Computed values

We ran RPBE//rev-vdW-DF2 on the reaction Al(CH3)* + H* → Al* + CH4* on Ru(10-11) (remark: a lower path, on which other bonds change too, may exist) and found that its ΔE‡ from the separately adsorbed reactants is 1.81 eV.
When the removal of one surface atom as TiCl4(g) on TiO₂(110) (rutile, initially clean) following 1:2 O-to-Cl exchange of 5.2 O/nm² (simulation cell with a 1.15 nm² cross-section parallel to the surface) is calculated with r2SCAN+rVV10 (remark: not checked against measurements; a rebuilt layer, which a real surface needn't reach; an upper bound; sensitive to the slab's thickness), the energy required for removal at the least strongly held site found, any ligands being taken from the surface is 3.14 eV.
When the bond scission of adsorbed CH₃CH₂CH₂CH₃ that gives CH₃CH₂CH₂CH₂* and H* on tungsten (110) is calculated with rev-vdW-DF2, the breaking C-H bond distance at the TS is 1.54 Å, the transition-state imaginary-mode wavenumber with immobile slab atoms, sign dropped is 1082 cm-1, the net Bader charge of the adsorbate at the transition state is -0.37 e and the ZPE correction to Ea,fwd is -0.16 eV.
We ran PBEsol on HSE06 geometries on an antimony-on-aluminum substitution (SbAl) in sapphire (Al₂O₃) (charge -3, spin 1/2, about C1 symmetry, nucleus: O with 3 Al at 1.77 to 1.92 Å and 1 Sb at 2.12 Å, 2.12 Å from the atom with the most spin) (remark: this charge is never the stable one) and found that its isotropic hyperfine parameter a for ¹⁷O is -22.6 MHz, its oxygen-17 anisotropic hyperfine constant b, defined by A∥ = a + 2b is -6.38 MHz, its ¹⁷O CQ is -1.94 MHz and its atomic spin population (Voronoi partitioning) is 0.050 electrons.
When atomic H adsorbed on α-quartz SiO2(0001) with 9.7 geminal silanols per nm² (coverage 0.70 per nm²) is calculated with r2SCAN+rVV10, the shortest adsorbate-surface H(ads)···Si(surf) contact (non-bonded) is 3.25 Å.
We ran ωB97M-V/SMD//B3LYP-D4 on the second transition state in the aqueous cleavage of the Si-O bond of Si(CH3)(OH)2-OSiH3 (a cluster model of a low-k organosilicate) by NH2OH (by its O) (3 further explicit waters, etchant at 1 mol/L, associative path; at this point: Si-O breaks) and found that its bond order (Wiberg) of the Si–O linkage to the departing fragment is 0.14, its q_IAO(central Si) is 1.79 e and its IAO atomic charge on the departing O atom is -1.03 e.
We ran LAK on r2SCAN geometries on a Ga atom (bonded to 4 O; 3.29 Å from the defect) at an O vacancy holding two H (charge 0; as two H on metals; the missing O was bonded to 4 Ga; nearest metals Ga at 1.8 Å, Ga at 2.1 Å, Ga at 2.2 Å, Ga at 2.3 Å and Ga at 3.2 Å) in a-Ga₂O₃ (remark: such values missed their lab check; a learned potential made the glass) and found that its C_Q(⁷¹Ga) is 9.0 MHz.
We ran r2SCAN+rVV10 on Gd-doped polar orthorhombic ZrO₂ (Pca2₁) with Gd on 6.25% of cation sites and charge-compensating vacancies on 1.56% of O sites (unstressed, one Zr₃₀Gd₂O₆₃ special quasi-random structure, single-domain, long axis labelled 1, positive 3 along the polarization relative to the fluorite parent phase) (remark: not checked against measurements) and found that its d33 is -2.0 pm/V, its d31 is 0.2 pm/V, its d32 is -3.9 pm/V, its d15 is -0.4 pm/V, its d24 is 11.3 pm/V and its d33,f of a substrate-clamped film along the c axis is -3.26 pm/V.
When the reaction NH3(g) + CH3* → NH2* + CH4(g) (exchange with a surface group; the molecule's H atom bonds to the surface group's C atom, and the rest of the molecule stays on the surface) at a surface Ga atom on otherwise H-covered GaN(0001), with one Sc atom in the nearest like top site that isn't bonded to the site (H on three top atoms in four, a neighbouring Ga bears H, 1.05 nm² cell) is calculated with transition-state theory on rev-vdW-DF2//r2SCAN+rVV10 (remark: not checked against measurements; the barrier may be largely the molecule's release from another site; the surface rearranged as it relaxed), the log10 r (r in s⁻¹ per free site), from the gas phase at 1 Torr and 700 °C is -1.7, the log10 r (r in s⁻¹ per free site), from the gas phase at 1 Torr and 900 °C is -1.1, the log10 r (r in s⁻¹ per free site), from the gas phase at 1 Torr and 1100 °C is -0.6, the lg(k/s⁻¹), adsorbed state → TS, at 700 °C is 5.6, the lg(k/s⁻¹), adsorbed state → TS, at 900 °C is 6.9 and the lg(k/s⁻¹), adsorbed state → TS, at 1100 °C is 7.8.
When the zirconium–hydrogen complex (Zr(Hf)–Hᵢ) in monoclinic HfO₂ (P2₁/c) (net magnetization 0 μB (q = +1), 1 μB (q = 0)) is calculated with HISS (remark: one charge is never the lowest (negative U); such barriers missed their lab check, and real ones can be far lower), the electron capture barrier Eb (classical, CCD, initial charge state q = +1) is 0.00 eV and the Marcus electron-capture barrier, q = +1 is 0.01 eV.
We ran LAK + Landauer transport on the Σ53 (6-41)[11-2] symmetric tilt grain boundary in bcc Mo (remark: the same calculation in r2SCAN missed its lab check) and found that its RA is 0.835 fΩ m², its average reflection probability R is 48.9 % and its Landauer conductance per unit area is 0.5857 ×10¹⁵ S/m².
We ran PBE0-D3(BJ)//ωB97X-D3(BJ) on cleavage of the SeI–I bond in gas-phase SeI₂ (remark: not checked against measurements) and found that its dissociation energy at 0 K is 1.57 eV.
We ran harmonic transition-state theory on RPBE//rev-vdW-DF2 on cleavage of iodine from surface-bound SiIOH, with SiOH and I both staying adsorbed, on tetragonal MoSi₂(112) terminated by silicon and found that its decadic logarithm of the forward rate coefficient in s⁻¹ at 200 °C is 11.3, its decadic logarithm of the forward rate coefficient in s⁻¹ at 300 °C is 11.5 and its decadic logarithm of the forward rate coefficient in s⁻¹ at 400 °C is 11.6.
When the reaction ZrCl4* → ZrCl3* + Cl* on Si-terminated ZrSi2(021) (axes c < a < b) is calculated with optB88-vdW//rev-vdW-DF2 (remark: the same calculation in rev-vdW-DF2 missed its lab check; the barrier may be too low, as DFT didn't follow the whole path), the transition-state energy relative to the adsorbed reactant is 0.15 eV and the ETS relative to the gas-phase reactant is -1.47 eV.
When La in place of Hf at the head-to-tail 90° domain wall on (011) in polar orthorhombic (Pca21) Hf0.5Zr0.5O2 (a twin that exchanges b and c, by the operation (a,c,b), cations ordered in planes that alternate along a, charge -1, defect at (0, 0, 0) of the non-polar parent's cell, one defect per 75 Å² of wall) is calculated with HSE06 on r2SCAN+rVV10 geometries (remark: not checked against measurements; the periodic cell distorts the wall's potential step; the wall slides freely from some places; uncorrected for its images' field, which can attract the wall), the trapping energy of the defect at the domain wall, positive if attractive is 0.166 eV.
We ran LAK on r2SCAN geometries on Ge (Fd-3m) doped with 1.56 at.% substitutional In (6.8×10²⁰ cm⁻³) (neutral dopants in a periodic supercell, undoped r2SCAN lattice parameters, without SOC, CBM taken at L) (remark: not checked against measurements) and found that its E_VBM − EF is 0.303 eV and its E_CBM − EF is 0.972 eV.
When Mo(CO)(PF₃)⁻(g) → Mo(PF₃)⁻(g) + CO(g) is calculated with ωB97M-V//ωB97X-D3(BJ) (remark: not checked against measurements; a ground state's spin is unsure; spin-contaminated), the reaction energy for dissociation at 0 K is 2.03 eV.
We ran r2SCAN+rVV10//rev-vdW-DF2 on the elementary step CH₂N* → CH₂* + N* over Mo/N-terminated β-Mo₂N(001) (remark: not checked against measurements) and found that its reaction energy at infinite separation of the adsorbed species is -0.34 eV.
When an O atom (bonded to 2 In and 2 Zn at 1.99 to 2.15 Å) in melt-quenched amorphous InGaZnO₄ (quench rate 3 K/ps) (quenched, defect-free, sample ID 7) is calculated with DFT-r2SCAN (remark: such values missed their lab check; a learned potential made the glass), the C_Q(¹⁷O) is 2.63 MHz and the quadrupolar asymmetry is 0.16.
We ran DFT-r2SCAN on layered hexagonal (held flat) Al0.83Sc0.17N with Lu on 8.33% of the cation sites (stress-free, one quasi-random Al36Sc8Lu4N48 cell) (remark: not checked against measurements) and found that its ΔE vs. wurtzite (B4) is 148.2 meV per formula unit.
We ran harmonic transition-state theory on r2SCAN+rVV10//rev-vdW-DF2 on the reaction CC(O)O* → CO2* + C* on Rh(211) (remark: the same calculation in rev-vdW-DF2 missed its lab check on barriers; the slab's lower magnetic state isn't used) and found that its decadic logarithm of the forward rate coefficient in s⁻¹ at 200 °C is 4.5, its decadic logarithm of the forward rate coefficient in s⁻¹ at 300 °C is 6.2, its decadic logarithm of the forward rate coefficient in s⁻¹ at 400 °C is 7.4 and its log10(k_rev/s⁻¹) at 300 °C, per site at unit coverages is 0.9.
We ran B2GP-PLYP-D3(BJ)//ωB97X-D3(BJ) on gaseous IrCl3⁺ (doublet, cation of: iridium trichloride) (remark: a ground state's spin is unsure) and found that its ΔE_elec (quartet − doublet) is 0.11 eV.
When cleavage fracture on (310) planes in Ir (Fm-3m) (stepped cleavage, 7.19 × 7.19 Å surface cell, γ = 115°) is calculated with PBEsol on rescaled r2SCAN geometries (remark: not checked against measurements), the relaxed W_sep (two-surface total, lowest-energy r2SCAN geometry found) is 6.97 J m-2.
We ran r2SCAN on r2SCAN+rVV10 geometries on a surface Si atom (bonded to 3 Si, and to Hf of the adsorbate; 0.1 Å above the adsorbate-free surface's top heavy atom) beside the adsorbed product of the step Si-H* + HfI4 → Si-HfI3* + HI on H-terminated Si(100)-(2×1) (one H per dimer atom) (at a coverage of 0.85/nm²) (remark: the product may have lower forms) and found that its ground-state Bader charge of Si is -0.27 e and its final-state partial charge on Si from Bader analysis, including the charge of the core hole is -1.39 e.